Task: estimate the r²SCAN+rVV10 shifted to the HSE06 gap result for Tl2TaCl6 (C2/m).
Answer: long-wavelength index of refraction 2.11, optical permittivity ε_opt 4.45, n at 589 nm 2.08, birefringence in the long-wavelength limit 0.084, optical birefringence at 589 nm 0.256 and optical absorption edge at 1 μm⁻¹ (direct transitions only) 1.47 eV

Q: What does r²SCAN shifted to the HSE06 gap give for EuIr4In2Ge4 (I-42m, #121)?
A: The long-wavelength index of refraction is 4.45, the optical permittivity ε_opt is 19.8, the n at 589 nm is 4.23, the birefringence in the long-wavelength limit is 0.196, the optical birefringence at 589 nm is 0.376 and the optical absorption edge at 1 μm⁻¹ (direct transitions only) is 0.82 eV.

Q: What does r²SCAN+U shifted to the HSE06 gap give for Ba3Cr2PuO9 (P-3m1, #164)?
A: The long-wavelength index of refraction is 2.33, the optical permittivity ε_opt is 5.45, the n at 589 nm is 2.58, the birefringence in the long-wavelength limit is 0.071, the optical birefringence at 589 nm is 0.164 and the optical absorption edge at 1 μm⁻¹ (direct transitions only) is 2.31 eV.

Q: What does r²SCAN+U shifted to the HSE06 gap give for Ce(SO4)(OH) (P21/c)?
A: The long-wavelength index of refraction is 1.68, the optical permittivity ε_opt is 2.84, the n at 589 nm is 1.70, the birefringence in the long-wavelength limit is 0.014, the optical birefringence at 589 nm is 0.015 and the V-number is 79.

Q: What does r²SCAN shifted to the HSE06 gap give for RaGdSi4N7 (P6_3mc, #186)?
A: The long-wavelength index of refraction is 2.17, the optical permittivity ε_opt is 4.71, the n at 589 nm is 2.22, the birefringence in the long-wavelength limit is 0.004, the optical birefringence at 589 nm is 0.006 and the V-number is 35.

Task: estimate the r²SCAN shifted to the HSE06 gap result for NH4ZnBP2O8 (P-1).
Answer: long-wavelength index of refraction 1.55, optical permittivity ε_opt 2.41, n at 589 nm 1.56, birefringence in the long-wavelength limit 0.015, optical birefringence at 589 nm 0.015 and V-number 85

Task: estimate the r²SCAN+rVV10 shifted to the HSE06 gap result for C3H3NO2S2 (P2_1/c, #14).
Answer: long-wavelength index of refraction 2.07, optical permittivity ε_opt 4.26, n at 589 nm 2.22, birefringence in the long-wavelength limit 0.726, optical birefringence at 589 nm 0.987 and optical absorption edge at 1 μm⁻¹ (direct transitions only) 3.18 eV

Q: What does r²SCAN shifted to the HSE06 gap give for CaSc2O4 (Pnma)?
A: The long-wavelength index of refraction is 1.97, the optical permittivity ε_opt is 3.89, the n at 589 nm is 2.01, the birefringence in the long-wavelength limit is 0.049, the optical birefringence at 589 nm is 0.053 and the V-number is 41.

Q: What does r²SCAN shifted to the HSE06 gap give for CdScIO6 (P-31c, #163)?
A: The long-wavelength index of refraction is 1.93, the optical permittivity ε_opt is 3.73, the n at 589 nm is 1.97, the birefringence in the long-wavelength limit is 0.087, the optical birefringence at 589 nm is 0.091 and the V-number is 34.

Task: estimate the r²SCAN+rVV10 shifted to the HSE06 gap result for C2H2BNF4 (P21).
Answer: long-wavelength index of refraction 1.47, optical permittivity ε_opt 2.15, n at 589 nm 1.48, birefringence in the long-wavelength limit 0.121, optical birefringence at 589 nm 0.128 and V-number 72

Task: estimate the r²SCAN shifted to the HSE06 gap result for SrGaAlS4 (P4/nbm).
Answer: long-wavelength index of refraction 2.14, optical permittivity ε_opt 4.58, n at 589 nm 2.21, birefringence in the long-wavelength limit 0.108, optical birefringence at 589 nm 0.122 and V-number 23

Q: What does r²SCAN+rVV10 shifted to the HSE06 gap give for CsNpSe2F (P2_1/m, #11)?
A: The long-wavelength index of refraction is 2.13, the optical permittivity ε_opt is 4.52, the n at 589 nm is 2.30, the birefringence in the long-wavelength limit is 0.359, the optical birefringence at 589 nm is 0.523 and the optical absorption edge at 1 μm⁻¹ (direct transitions only) is 2.47 eV.

Task: estimate the r²SCAN+rVV10 shifted to the HSE06 gap result for RaSn3Br8 (R-3m, #166).
Answer: long-wavelength index of refraction 2.17, optical permittivity ε_opt 4.70, n at 589 nm 2.29, birefringence in the long-wavelength limit 0.129, optical birefringence at 589 nm 0.141 and V-number 12

Q: What does r²SCAN shifted to the HSE06 gap give for Cs2HfTe3O12 (R-3m, #166)?
A: The long-wavelength index of refraction is 1.86, the optical permittivity ε_opt is 3.47, the n at 589 nm is 1.90, the birefringence in the long-wavelength limit is 0.042, the optical birefringence at 589 nm is 0.048 and the V-number is 33.

Q: What does r²SCAN shifted to the HSE06 gap give for CaGa2As2O7 (R32)?
A: The long-wavelength index of refraction is 1.78, the optical permittivity ε_opt is 3.16, the n at 589 nm is 1.81, the birefringence in the long-wavelength limit is 0.082, the optical birefringence at 589 nm is 0.090 and the V-number is 36.

Q: What does r²SCAN+rVV10 shifted to the HSE06 gap give for K2GeTeS2 (C2/m, #12)?
A: The long-wavelength index of refraction is 2.13, the optical permittivity ε_opt is 4.52, the n at 589 nm is 2.26, the birefringence in the long-wavelength limit is 0.321, the optical birefringence at 589 nm is 0.440 and the optical absorption edge at 1 μm⁻¹ (direct transitions only) is 2.80 eV.

Q: What does r²SCAN shifted to the HSE06 gap give for CaPb2TeO6 (P2_1/c, #14)?
A: The long-wavelength index of refraction is 2.15, the optical permittivity ε_opt is 4.64, the n at 589 nm is 2.22, the birefringence in the long-wavelength limit is 0.042, the optical birefringence at 589 nm is 0.049 and the V-number is 24.

Task: estimate the r²SCAN shifted to the HSE06 gap result for AuGaS2 (Pc).
Answer: long-wavelength index of refraction 2.63, optical permittivity ε_opt 6.90, n at 589 nm 2.87, birefringence in the long-wavelength limit 0.087, optical birefringence at 589 nm 0.161 and optical absorption edge at 1 μm⁻¹ (direct transitions only) 2.51 eV

Task: estimate the r²SCAN shifted to the HSE06 gap result for K2GaNpO6 (Fm-3m, #225).
Answer: long-wavelength index of refraction 2.18, optical permittivity ε_opt 4.77, n at 589 nm 2.31, optical absorption edge at 1 μm⁻¹ (direct transitions only) 3.52 eV, calculated energy difference ΔE (absorption onset minus band gap) 0.83 eV and optical absorption edge at 10 μm⁻¹ (direct transitions only) 3.55 eV

Task: estimate the r²SCAN+rVV10 shifted to the HSE06 gap result for PdH2I4 (P-1, #2).
Answer: long-wavelength index of refraction 2.26, optical permittivity ε_opt 5.11, n at 589 nm 2.64, birefringence in the long-wavelength limit 0.538, optical birefringence at 589 nm 0.865 and optical absorption edge at 1 μm⁻¹ (direct transitions only) 2.09 eV

Q: What does r²SCAN+rVV10 shifted to the HSE06 gap give for Na2LaBiTe4 (P2/m, #10)?
A: The long-wavelength index of refraction is 3.03, the optical permittivity ε_opt is 9.20, the n at 589 nm is 3.75, the birefringence in the long-wavelength limit is 0.250, the optical birefringence at 589 nm is 0.568 and the optical absorption edge at 1 μm⁻¹ (direct transitions only) is 2.18 eV.

Q: What does r²SCAN+rVV10 shifted to the HSE06 gap give for C10H16O4 (P-1, #2)?
A: The long-wavelength index of refraction is 1.62, the optical permittivity ε_opt is 2.61, the n at 589 nm is 1.63, the birefringence in the long-wavelength limit is 0.021, the optical birefringence at 589 nm is 0.022 and the V-number is 77.

Q: What does r²SCAN+rVV10 shifted to the HSE06 gap give for Ba2OS (Cmc2_1, #36)?
A: The long-wavelength index of refraction is 1.99, the optical permittivity ε_opt is 3.97, the n at 589 nm is 2.07, the birefringence in the long-wavelength limit is 0.025, the optical birefringence at 589 nm is 0.039 and the V-number is 17.

Q: What does r²SCAN+rVV10 shifted to the HSE06 gap give for Ca3ZnP (Pnma, #62)?
A: The long-wavelength index of refraction is 5.86, the optical permittivity ε_opt is 34.3, the n at 589 nm is 1.81, the birefringence in the long-wavelength limit is 2.508, the optical birefringence at 589 nm is 1.222 and the optical absorption edge at 1 μm⁻¹ (direct transitions only) is 0.30 eV.

Task: estimate the r²SCAN shifted to the HSE06 gap result for AgGeO(AsO4) (C2/c, #15).
Answer: long-wavelength index of refraction 1.94, optical permittivity ε_opt 3.75, n at 589 nm 1.98, birefringence in the long-wavelength limit 0.016, optical birefringence at 589 nm 0.024 and optical absorption edge at 1 μm⁻¹ (direct transitions only) 3.11 eV

Q: What does r²SCAN shifted to the HSE06 gap give for Zr2TiNi4Sb4 (I-42m, #121)?
A: The long-wavelength index of refraction is 4.25, the optical permittivity ε_opt is 18.1, the n at 589 nm is 4.65, the birefringence in the long-wavelength limit is 0.044, the optical birefringence at 589 nm is 0.088 and the optical absorption edge at 1 μm⁻¹ (direct transitions only) is 1.30 eV.

Task: estimate the r²SCAN shifted to the HSE06 gap result for NaAcPdO3 (Immm).
Answer: long-wavelength index of refraction 2.28, optical permittivity ε_opt 5.18, n at 589 nm 2.43, birefringence in the long-wavelength limit 0.289, optical birefringence at 589 nm 0.424 and optical absorption edge at 1 μm⁻¹ (direct transitions only) 2.73 eV

Q: What does r²SCAN+U+rVV10 shifted to the HSE06 gap give for MnSb2F12 (P-1, #2)?
A: The long-wavelength index of refraction is 1.49, the optical permittivity ε_opt is 2.22, the n at 589 nm is 1.50, the birefringence in the long-wavelength limit is 0.003, the optical birefringence at 589 nm is 0.003 and the V-number is 61.

Task: estimate the r²SCAN shifted to the HSE06 gap result for Y2W2O7(TeO3)2 (P-1, #2).
Answer: long-wavelength index of refraction 2.12, optical permittivity ε_opt 4.49, n at 589 nm 2.18, birefringence in the long-wavelength limit 0.079, optical birefringence at 589 nm 0.089 and V-number 28

Q: What does r²SCAN+rVV10 shifted to the HSE06 gap give for C16H13FN2O2 (P-1)?
A: The long-wavelength index of refraction is 1.75, the optical permittivity ε_opt is 3.08, the n at 589 nm is 1.80, the birefringence in the long-wavelength limit is 0.271, the optical birefringence at 589 nm is 0.317 and the V-number is 20.

Q: What does r²SCAN shifted to the HSE06 gap give for K2ThF6 (Immm)?
A: The long-wavelength index of refraction is 1.45, the optical permittivity ε_opt is 2.11, the n at 589 nm is 1.46, the birefringence in the long-wavelength limit is 0.017, the optical birefringence at 589 nm is 0.018 and the V-number is 95.
As measured, K2ThF6 (phase not stated) has a refractive index of 1.488 (at 589 nm, middle principal value).

Q: What does r²SCAN+U shifted to the HSE06 gap give for Cs2Fe(CO3)2 (C2/m, #12)?
A: The long-wavelength index of refraction is 1.70, the optical permittivity ε_opt is 2.90, the n at 589 nm is 1.72, the birefringence in the long-wavelength limit is 0.149, the optical birefringence at 589 nm is 0.160 and the V-number is 47.